First-principles data

r2SCAN meta-GGA run on BaGa₃Pd (space group Cmcm, no. 63) finished: quadrupole coupling size (Pd) = 82.3 MHz, highest NQR line (Pd) = 24.2 MHz
r2SCAN meta-GGA run on Ni₈PdV₂ (space group P-1, no. 2) finished: quadrupole coupling size (Pd) = 112 MHz, highest NQR line (Pd) = 32.5 MHz
r2SCAN meta-GGA run on CN₂NaRb (space group P2/c, no. 13) finished: quadrupole coupling size (N) = 0.693 MHz, highest NQR line (N) = 0.588 MHz
r2SCAN meta-GGA run on BiF₆LiRb (space group P-31c, no. 163) finished: quadrupole coupling size (Li) = 0.042 MHz, highest NQR line (Li) = 0.021 MHz, field gradient Vzz (Bi) = 6.55 ×10²¹ V/m², field gradient's asymmetry (Bi) = 0.00, quadrupole coupling size (Bi) = 66.8 MHz, highest NQR line (Bi) = 11.1 MHz
r2SCAN meta-GGA run on BRhRu₂Zr (space group P4/mmm, no. 123) finished: quadrupole coupling size (Ru) = 74.9 MHz, highest NQR line (Ru) = 20.3 MHz, field gradient Vzz (Rh) = -3.10 ×10²¹ V/m², field gradient's asymmetry (Rh) = 0.00, field gradient Vzz (B) = 0.13 ×10²¹ V/m², field gradient's asymmetry (B) = 0.00
r2SCAN meta-GGA run on Ca2ZnF6 (space group P21/c) finished: quadrupole coupling size (Zn) = 8.13 MHz, highest NQR line (Zn) = 2.16 MHz
r2SCAN meta-GGA run on Au8Zn2Al (space group C2/m) finished: quadrupole coupling size (Al) = 7.67 MHz, highest NQR line (Al) = 2.09 MHz
r2SCAN+rVV10 run on GeInSe (space group R-3m, no. 166) finished: quadrupole coupling size (Ge) = 4.81 MHz, highest NQR line (Ge) = 0.801 MHz, field gradient Vzz (Se) = -7.76 ×10²¹ V/m², field gradient's asymmetry (Se) = 0.00
r2SCAN meta-GGA run on GaTi₂V (space group P4₂/mmc, no. 131) finished: quadrupole coupling size (V) = 0.937 MHz, highest NQR line (V) = 0.201 MHz, field gradient Vzz (Ga) = 1.00 ×10²¹ V/m², field gradient's asymmetry (Ga) = 0.95, quadrupole coupling size (Ga) = 4.11 MHz, highest NQR line (Ga) = 2.35 MHz
r2SCAN+rVV10 run on (SCl3)(ICl4) (space group P21/c) finished: quadrupole coupling size (I) = 2933 MHz, highest NQR line (I) = 880 MHz
r2SCAN meta-GGA run on tantalum digermanide (space group I4/mmm, no. 139) finished: quadrupole coupling size (Ge) = 3.46 MHz, highest NQR line (Ge) = 0.577 MHz
r2SCAN meta-GGA run on Co₃Hf₂Ru (space group P6₃/mmc, no. 194) finished: quadrupole coupling size (Co) = 9.11 MHz, highest NQR line (Co) = 1.94 MHz, field gradient Vzz (Ru) = -4.08 ×10²¹ V/m², field gradient's asymmetry (Ru) = 0.00, quadrupole coupling size (Ru) = 45.3 MHz, highest NQR line (Ru) = 13.6 MHz
r2SCAN+U+rVV10 run on MnSb2F12 (space group P-1) finished: quadrupole coupling size (Sb) = 62.7 MHz, highest NQR line (Sb) = 18.6 MHz
r2SCAN meta-GGA run on PtZn₂Zr (space group Cmcm, no. 63) finished: quadrupole coupling size (Zn) = 8.31 MHz, highest NQR line (Zn) = 2.30 MHz
r2SCAN meta-GGA run on AsNTcTh (space group P4/nmm, no. 129) finished: quadrupole coupling size (Tc) = 10.1 MHz, highest NQR line (Tc) = 1.68 MHz, field gradient Vzz (As) = -5.40 ×10²¹ V/m², field gradient's asymmetry (As) = 0.00, quadrupole coupling size (As) = 40.6 MHz, highest NQR line (As) = 20.3 MHz
r2SCAN+rVV10 run on potassium calcium trichloride (space group Cmcm, no. 63) finished: quadrupole coupling size (Ca) = 0.896 MHz, highest NQR line (Ca) = 0.187 MHz